| Compound | Symmetry | Case | Functional | Remark | Result |
|---|---|---|---|---|---|
| Fe₂PbO₄ spinel | - | - | DFT (PBEsol) | not the ground state | max. atomic spin moment ms 3.720 μB; VRH Poisson's ratio 0.435; isotropic aggregate VP 4.688 km s⁻¹; speed of sound (shear waves, polycrystal) 1.585 km s⁻¹; Debye characteristic temperature from elastic data 230.7 K |
| Mo6CoCu | Pm-3 | - | DFT (PBEsol) | - | C44 72.96 GPa; VRH Poisson's ratio 0.324; isotropic aggregate VP 6.219 km s⁻¹; speed of sound (shear waves, polycrystal) 3.170 km s⁻¹; Debye characteristic temperature from elastic data 436.7 K |
| C7Ge4Si | P3m1 | - | r2SCAN+SOC | - | cell volume per atom 11 Å3/atom |
| K | Im-3m | +2% biaxial strain in the (001) plane, other dimensions held | r2SCAN meta-GGA | - | mean NN distance 4.693 angstrom; minimum first-shell coordination distance d_min of K 4.693 angstrom; longest K–X distance (X = first-shell neighbor) 4.693 angstrom |